| Crystal | Space group | Functional | Remark | Formation energy referenced to the I4/mmm phases of SrAl₄ and SrGa₄ [meV/atom] |
|---|---|---|---|---|
| SrAl₂Ga₂ | #139 | PBEsol+D3(BJ) | doubtful: it includes the strain energy of another functional's geometry | -67.98 |